A (110)-oriented film of AuPt (t ≈ 8 Å, outermost Au atoms replaced with Li) was studied in DFT (PBEsol), where its work function equals 4.3 eV.

a Ti$_2$CrN$_3$(010) slab (space group Immm, no. 71) (t$_{film}$ = 6.3 Å) was studied in DFT (PBEsol), where its work function equals 3.4 eV.

Within optB86b-vdW, a Ru(110) slab (space group Fm-3m, no. 225) (t$_{film}$ = 9.3 Å) is found to have a work function of 4.6 eV. In experiments on Ru (P63/mmc), the work function is 4.5 eV.

a PdNiSi$_2$(010) slab (space group Pmc2$_1$, no. 26) (t$_{film}$ = 17.5 Å) was studied in DFT (PBEsol), where its work function equals 4.4 eV.